Calculated properties

formula & symmetry & case & method & (V − V0)/V0 [%] \\
\hline
Bi2SbS3 & P-3m1, No. 164 & P = 1.5 GPa & LDA & -2.231 \\
CuCeSrO4 & I4mm, No. 107 & P = 15 GPa & PBE & -9.667 \\
Na2Li2OSe & R3m & at 12 GPa & PBEsol & -19.18 \\
ordered In0.25Ga0.75Se0.625S0.375 & P3m1, No. 156 & P = 0.5 GPa & PBE+D3(BJ) & -1.618 \\
CdZn5S6 & P3m1 & at 1 GPa & r2SCAN & -1.282 \\
Mg4CuAs3 & P-6m2, No. 187 & P = 4 GPa & PBEsol & -10.45 \\
InAgLa2Sb4 & P-4m2, No. 115 & P = 3 GPa & r2SCAN & -5.009 \\
Ga2YLaO6 & P4/mmm, No. 123 & P = 6 GPa & PBE & -3.079 \\